Calculated properties

compound & symmetry & system & functional & remark & result & experimental value \\
\hline
Cd2SeS & P3m1 & 1:1 superlattice & PBEsol & - & κl,avg (300 K) 8.273 W/m·K; c-axis lattice thermal conductivity at room temperature 7.942 W/m·K; isotopically pure lattice thermal conductivity κ_pure at room temperature, averaged over x, y and z 8.540 W/m·K & - \\
hafnium(IV) bromide (HfBr4) & P2/c & - & HSE06+D3 & - & density 4.808 g/cc; average nearest-neighbor distance 2.522 Å; cell parameter a 6.842 Å; lattice parameter b 8.034 Å; lattice parameter c 6.569 Å; ∠(a, c) of the conventional cell 107.7 degrees & HfBr4 (cubic, Pa-3): density 5.09 g/cm³ \\
MoHf2C3 & P-3m1 & - & OFR2 & doubtful: it includes the strain energy of another functional's geometry & formation energy from the elements -0.79 eV/atom & - \\
Rb2GeF2Cl4 & C2/m & - & AM05 & - & calculated VBM–CBM gap 2.81 eV & - \\
Zn2PdTa & P4/mmm & - & PBEsol & - & formation energy from the elements -0.24 eV/atom & - \\
P2Te2O7 & C2/m & - & PBEsol & - & lowest optical phonon frequency at Γ (imaginary shown as negative) -255.8 cm^-1; average electronic part of the relative permittivity 5.100; directionally averaged long-wavelength refractive index 2.258 & - \\
Mg2CdZnTe4 & Amm2 & - & r²SCANh+SOC & - & calculated minimum direct band gap 2.176 eV & - \\
Ir10CoNi & I4/mmm & - & HSE06 & - & magnetic moment per atom 0.36 μB per atom & - \\
In6P5As & C222 & - & r²SCAN & - & cell parameter a 5.940 Å; lattice parameter b 17.82 Å; lattice parameter c 5.940 Å; density 4.853 g/cc; average nearest-neighbor distance 2.565 Å & - \\
Rb2As2Cl3F5 & P1 & - & HSE06 & doubtful: it includes the strain energy of another functional's geometry & alloy formation enthalpy from the C2 parent compounds RbAsF4 and RbAsCl4 -12.16 meV atom⁻¹ & - \\
manganese fluorotitanate (MnTiF6) & P-1 & - & HISS & - & largest local magnetic moment (spin contribution) 4.493 μ_B & - \\
ZnAlZr & I4mm & - & PBEsol & without LO-TO splitting & maximum zone-center phonon frequency (no LO-TO splitting) 271 cm^-1 & - \\